* NbV₂Ga₂, (001)-oriented film, thickness ≈ 10 Å, indexed as {110} in the underlying tetragonal cell, Ta substituted for the outermost V: DFT-r2SCAN (remark: doubtful: the cells may be in different spin or electronic states, so their differences needn't come from the stated change) density of states within about 0.2 eV of the Fermi level 0.761 states/eV per atom
* MnCo4 (I4/m), (110) surface, 7.7 Å film: DFT-PBEsol density of states within about 0.2 eV of the Fermi level 1.555 states/eV per atom, spin polarisation near the Fermi level -19.19 %, largest spin moment on one atom 2.395 μB
* MgNiSn₂ (Cmmm): r2SCAN+rVV10 density of states within about 0.2 eV of the Fermi level 0.309 states/eV per atom, mean Fermi velocity 7.513 10⁵ m/s
* TiCoPtGa (100) (I4̄m2), 9.6 Å thick layer: DFT (LDA) density of states within about 0.2 eV of the Fermi level 0.689 states/eV per atom
* SrPtZn (010) (Pnma), 6.7 Å thick layer: DFT-r2SCAN density of states within about 0.2 eV of the Fermi level 0.343 states/eV per atom
* NbW₃Mo₆ (100) (P2₁/m), 14.9 Å thick layer: rev-vdW-DF2 density of states within about 0.2 eV of the Fermi level 0.740 states/eV per atom
* Sr₂Ag₂Ga (C2/c): AM05 density of states within about 0.2 eV of the Fermi level 0.607 states/eV per atom
* Hf₃Mn₂Ag (110) (P4/mmm), 6.6 Å thick layer: DFT-PBEsol density of states within about 0.2 eV of the Fermi level 1.084 states/eV per atom, spin polarisation near the Fermi level -38.72 %, largest spin moment on one atom 1.895 μB
* Co8N (Fm-3m), (111) surface, 8.2 Å film: DFT-HSE06 (remark: doubtful: the cells may be in different spin or electronic states, so their differences needn't come from the stated change) density of states within about 0.2 eV of the Fermi level 0.140 states/eV per atom, spin polarisation near the Fermi level 60.58 %, largest spin moment on one atom 2.223 μB
* Zr₂NbAg, (110)-oriented film, ~7 Å thick, outermost Ag replaced by Au: DFT-PBEsol density of states within about 0.2 eV of the Fermi level 1.438 states/eV per atom
* TaZn₈ (100) (I4/mmm), 16.3 Å thick layer: DFT-r2SCAN density of states within about 0.2 eV of the Fermi level 0.350 states/eV per atom
* WNiSi (001) (Pnma), 10.4 Å thick layer: HISS density of states within about 0.2 eV of the Fermi level 0.381 states/eV per atom